- Eu<sub>2</sub>Co(SO<sub>4</sub>)<sub>2</sub>(TeO<sub>3</sub>)<sub>2</sub> (P-1): r2SCAN+U electrons per atom (filled shells, Te 5s) 1.3, band centre from the Fermi level (filled shells, Te 5s) -8.63 eV, electrons per atom (filled shells, Te 5p) 1.9, band centre from the Fermi level (filled shells, Te 5p) -4.64 eV, electrons per atom (filled shells, S 3p) 1.2, band centre from the Fermi level (filled shells, S 3p) -7.24 eV
- HfZrAuC (R3m): r2SCAN plasma frequency 3.08 eV, rms Fermi velocity 3.73 ×10⁵ m/s, resistivity times mean free path 22.8 ×10⁻¹⁶ Ω m², lowest plasma frequency 2.02 eV, highest plasma frequency 3.49 eV, resistivity times mean free path along best axis 19.2 ×10⁻¹⁶ Ω m²
- Ba<sub>3</sub>Bi<sub>2</sub>InO<sub>9</sub> (P-3m1): r2SCAN bulk modulus 129 GPa
- Ag₂F₆Ru (C2/m): r2SCAN largest spin moment within a sphere 1.16 μB
- Sr2Co2O5 (Cm): r2SCAN Curie temperature 452 K, mean field temperature 747 K, Curie Weiss temperature -816 K, magnon bandwidth 113 meV
- SrCuSi4O10 (P4/ncc): r2SCAN shifted to the HSE06 gap onset of direct absorption at 1 per μm 5.38 eV, calculated onset above band gap 0.68 eV, onset of direct absorption at 10 per μm 6.38 eV, direct absorption at 589 nm 0.00 per μm, efficiency of an ideal solar cell 0.5 μm thick by direct absorption 0.0 %
- InHF (C2/m): r2SCAN+rVV10 mean Bader basin volume (In) 25.7 Å³, mean Bader basin volume (H) 6.6 Å³, mean Bader basin volume (F) 14.2 Å³
- Rb<sub>2</sub>Hg<sub>2</sub>PdBr<sub>2</sub>Cl<sub>6</sub> (C2/m): r2SCAN+rVV10 field gradient Vzz (Rb) -2.54 ×10²¹ V/m², field gradient's asymmetry (Rb) 0.33, quadrupole coupling size (Rb) 8.21 MHz, highest NQR line (Rb) 4.18 MHz, field gradient Vzz (Br) 46.0 ×10²¹ V/m², field gradient's asymmetry (Br) 0.15
- InGaS<sub>2</sub> (C2/c): HSE06 calculated least direct gap 1.32 eV, calculated band gap with spin-orbit coupling 0.94 eV
- antiperovskite La<sub>3</sub>PbC: r2SCAN (remark: metallic, and in good metals electrons carry most of the heat) electronic thermal conductivity by Wiedemann Franz at 300 K 7.6 W/(m K), bulk over shear modulus 1.50, longitudinal sound speed 4.05 km/s, transverse sound speed 2.41 km/s, mean sound speed 2.67 km/s, Debye temperature 259 K, minimum lattice thermal conductivity 0.53 W/(m K)
- FeRu<sub>4</sub>Ir<sub>3</sub> (Pmn2<sub>1</sub>), Mössbauer signal from 193Ir nuclei: r2SCAN mean isomer shift against Ir metal 0.83 mm/s
- Mg<sub>2</sub>RhAg<sub>2</sub> (Cmmm): r2SCAN unscreened plasma energy of free electrons 5.90 eV, least unscreened plasma energy over polarisations 5.59 eV, lowest plasmon 7.44 eV, plasmonic quality −ε1/ε2 at 633 nm 0.89, sunlight absorbed by an opaque piece 30 %, daylight through a 10 nm film 33 %
- CaAgAu<sub>2</sub> (P4/mmm): r2SCAN interband ε2 (3 eV) 5.5, interband ε2 (5 eV) 4.6
- CuCr<sub>2</sub>(P<sub>2</sub>O<sub>7</sub>)<sub>2</sub> (P2<sub>1</sub>/c): r2SCAN+U electron density of states mass 26 m_e, effective density of conduction states at 300 K 3.3e+21 per cm³, distance to the next conduction band of its spin 0.00 eV, hole mass 7.8 m_e, hole density of states mass 12 m_e, effective density of valence states at 300 K 9.9e+20 per cm³
- C10H10Cl2N2O2 (P21): r2SCAN+rVV10 shifted to the HSE06 gap onset of direct absorption at 1 per μm 3.13 eV, calculated onset above band gap 0.00 eV, onset of direct absorption at 10 per μm 3.13 eV, direct absorption at 589 nm 0.00 per μm, efficiency of an ideal solar cell 0.5 μm thick by direct absorption 3.1 %
- Ga<sub>2</sub>SeS<sub>2</sub> (I4<sub>1</sub>md): r2SCAN+rVV10 distance to the next valence band 0.00 eV